Calculated properties

[r2SCAN meta-GGA] Fe2PdTi3 (space group P4/mmm): lattice constant a = 2.891 Å, c-axis length = 9.807 Å, density = 7.327 g/cc, average distance from each atom to its closest neighbor = 2.576 Å, shortest bond length from Pd to its first coordination sphere = 2.797 Å, d_max from Pd to its first coordination shell = 2.891 Å
[r2SCAN meta-GGA] AuCa2Pt (space group Amm2), +1.2% strain applied along the [100] axis: lattice constant a = 4.531 Å, lattice parameter b = 3.935 Å, c-axis length = 10.74 Å, density = 8.191 g/cc, average distance from each atom to its closest neighbor = 2.922 Å, shortest bond length from Ca to its first coordination sphere = 3.013 Å